First-principles data

Q: What does LAK on r2SCAN geometries give for an O atom (bonded to 1 Ga and 2 Zn at 1.84 to 1.94 Å) in amorphous InGaZnO4 of low density (4.75 g/cm³) (defect-free, quenched sample 1) (remark: such values missed their lab check; a learned potential made the glass)?
A: The nuclear quadrupole coupling constant C_Q of ¹⁷O is 4.86 MHz.